First-principles data

Calculations on tetragonal SrBa2NAs [P4/mmm, No. 123] with HSE06 yield an average electron effective mass of 0.18 m₀. With TPSS, we obtain for trigonal ZrCaTeO6 [P312, No. 149] an average electron effective mass of 0.56 m₀. Calculations on tetragonal lithium mercury iodide (Li2HgI4) [P-42m, No. 111] with r²SCAN yield an average electron effective mass of 0.27 m₀. Calculations on Al3As2Sb [I-4m2] with PBEsol (remark: doubtful) yield an average electron effective mass of 0.33 m₀. With revTPSS, we obtain for Y2VAsO8 [I-4m2] an average electron effective mass of 2.12 m₀. Calculations on hexagonal scandium aluminum oxide (ScAl3O6) [P-6m2, No. 187] with SCAN+rVV10 yield an average electron effective mass of 0.67 m₀. Calculations on YSc4AlN6 [P-3m1] with r²SCAN yield an average electron effective mass of 0.28 m₀. With r2SCAN+D3(BJ), we obtain for cubic CdHe2TiF6 [Fm-3m, No. 225] (remark: doubtful) an average electron effective mass of 8.88 m₀.